First-principles data

At the r²SCAN+U+rVV10 level, F8 Rb1 Sn2 V1 (space group P-1) shows a field gradient Vzz (V) of -8.43 ×10²¹ V/m², a field gradient's asymmetry (V) of 0.08, a quadrupole coupling size (V) of 10.6 MHz and a highest NQR line (V) of 2.27 MHz.